Computed values

Crystal  Symmetry  Case  Method  Mean distance to the closest neighbouring atom [Å]  Film thickness (nucleus to nucleus) [Å]  Shortest interatomic distance [Å]
Na3In2CoO6  C2/m  (010) surface, 14.1 Å film  r²SCAN  2.089  12.45  1.940